Simulation summary

Q: What does r2SCAN+rVV10 give for the reaction SiHCl3(g) → SiHCl2* + Cl* (dissociative adsorption) at the two atoms of the upper terrace's last dimer (bare Si and bare Si) on otherwise H-covered Si(001)-2×1 with rebonded SB steps (4.73 nm² cell) (remark: a bare dimer is flat rather than buckled in some state)?
A: The d(Si–Si) at the TS (bond formed) is 3.11 Å, the TS distance between the Cl and Si atoms that become bonded is 2.46 Å, the TS bond length of the Si–Cl bond that is cleaved is 2.15 Å and the lower bound on the size of the imaginary frequency along the reaction coordinate at the TS is 111 1/cm.